Simulation summary

When tetragonal MgAuCu₂ [I4/mmm] is calculated with MACE-MPA-0 (machine-learned potential), the bulk modulus is 103 GPa.

We ran DFT-PBEsol on TiPd2Sn [I4/mmm] and found that its bulk modulus is 166 GPa.